Computed values

Q: What does PET-MAD-S 1.6+D3(BJ) (machine-learned potential) give for Ba5Sb4O15 in P-3m1?
A: The bulk modulus is 118 GPa.